Computed values

tetragonal YMnFeGe₂ [I-4m2], +1.5% biaxial strain in the (001) plane by r2SCAN (remark: doubtful) -> mL (most magnetic element) 0.013 Bohr magnetons, strain-induced change in total energy 4.456 meV atom⁻¹, mean biaxial stress (tension positive) 2.584 GPa
VMnAl2 [P4/mmm], -1.5% biaxial strain in the (001) plane by r2SCAN (remark: doubtful) -> mL (most magnetic element) 0.017 Bohr magnetons, strain-induced change in total energy 5.551 meV atom⁻¹, mean biaxial stress (tension positive) -4.427 GPa
TaMnNi6 [P4/mmm] by rVV10 -> mL (most magnetic element) 0.024 Bohr magnetons, Hill-averaged Poisson ratio 0.293, speed of sound (longitudinal, polycrystalline) 5.629 km/s, transverse elastic wave velocity in the polycrystal 3.044 km/s, Debye temperature from elastic constants 440.9 K
cubic CrFe₄Rh [F-43m], +2.25% biaxial strain in the (001) plane by r2SCAN (remark: doubtful) -> mL (most magnetic element) -0.036 Bohr magnetons, strain-induced change in total energy 11.70 meV atom⁻¹, mean biaxial stress (tension positive) 6.018 GPa
Fe3Al [Fm-3m], +0.75% uniaxial strain along [110] by LDA -> mL (most magnetic element) 0.039 Bohr magnetons, strain-induced change in total energy 0.471 meV atom⁻¹, axial stress under uniaxial loading (tensile positive) 1.938 GPa
trigonal MgMnF₆ [P312] by PBEsol (remark: doubtful: the differences between the cells may be largely numerical noise or rounding) -> mL (most magnetic element) -0.024 Bohr magnetons
tetragonal FeCo₂Rh [I-4m2], on the lattice of FeIr2Rh by PBEsol -> mL (most magnetic element) 0.069 Bohr magnetons
Mn6CN2 [P-31m], at 15 GPa by r2SCAN (remark: doubtful) -> mL (most magnetic element) 0.017 Bohr magnetons
tetragonal ScMnPb [P4/nmm], on the lattice of ScMnGe by r2SCAN (remark: doubtful) -> mL (most magnetic element) 0.022 Bohr magnetons
tetragonal Co₂B [I4/mcm] by r2SCAN (remark: doubtful) -> mL (most magnetic element) 0.036 Bohr magnetons
B2 CoFe [Pm-3m], +0.8% uniaxial strain along [001] by rVV10 -> mL (most magnetic element) 0.060 Bohr magnetons, strain-induced change in total energy 0.347 meV atom⁻¹, axial stress under uniaxial loading (tensile positive) 1.214 GPa
cubic NbCoNiAl [F-43m], -0.5% biaxial strain in the (001) plane by PBEsol -> mL (most magnetic element) 0.023 Bohr magnetons, strain-induced change in total energy 0.270 meV atom⁻¹, mean biaxial stress (tension positive) -0.580 GPa